Simulation summary

| formula | functional | remark | result |
|---|---|---|---|
| the reaction CH2C* → CH2* + C* on Si-terminated Mo5Si3(110) | optB88-vdW//rev-vdW-DF2 | the same calculation in rev-vdW-DF2 missed its lab check; the barrier may be too low, as DFT didn't follow the whole path | energy barrier for the surface reaction from the adsorbed initial state 1.68 eV |
| AlH(CH<sub>3</sub>)Br* dissociation into AlHBr* and CH<sub>3</sub>* on the Al/Sc-terminated Al<sub>3</sub>Sc(111) surface | optB88-vdW//rev-vdW-DF2 | the same calculation in rev-vdW-DF2 missed its lab check | energy barrier for the surface reaction from the adsorbed initial state 0.77 eV; transition-state level on the energy profile, with the gas-phase reactant as zero -1.01 eV |
| splitting of surface-bound CH<sub>3</sub>CC into surface-bound CH<sub>2</sub>CC and one hydrogen adatom on the (001) face of beta-Mo<sub>2</sub>N terminated by molybdenum and nitrogen | r2SCAN+rVV10//rev-vdW-DF2 | the same calculation in rev-vdW-DF2 missed its lab check | energy barrier for the surface reaction from the adsorbed initial state 0.33 eV |
| dissociation of adsorbed AlH<sub>2</sub>Cl into adsorbed AlHCl and H on the Al/Ni-terminated NiAl(110) surface | r2SCAN+rVV10//rev-vdW-DF2 | the same calculation in rev-vdW-DF2 missed its lab check; the top lies below the separated reactants or products | energy barrier for the surface reaction from the adsorbed initial state -0.04 eV; transition-state level on the energy profile, with the gas-phase reactant as zero -2.42 eV |